First-principles data

formula & functional & remark & ΔH_rxn(298 K) [eV] \\
\hline
reaction Mo(CH2CHCH2)Cp(CO)2(g) + 8 H2O(g) → Mo(s) + 10 CO(g) + 13 H2(g) & ωB97M-V with measured sublimation enthalpies & this method missed its lab check & 9.94 \\